Calculated properties

crystal & symmetry & case & functional & remark & substitution energy [eV] \\
\hline
Hf$_{4}$In$_{2}$ScN$_{7}$ & C2/m & Ge-on-In substitution, substituted fraction x = 1/4 & vdW-DF2 & doubtful: it includes the strain energy of another functional's geometry & -0.50 \\